Task: estimate the DFT-HSE06 result for the Cl–Ta complex (Cl_O–Ta_Zr) in monoclinic zirconium(IV) oxide (charge state 0, S = 1, O site with 3 Zr neighbors at 2.09 Å on average, approximate C1 symmetry).
Answer: total spin-up minus spin-down population of the Cl atoms 0.06 electrons, total spin-up minus spin-down population of the O atoms 0.49 electrons, total spin-up minus spin-down population of the Ta atoms 1.21 electrons and total spin-up minus spin-down population of the Zr atoms 0.25 electrons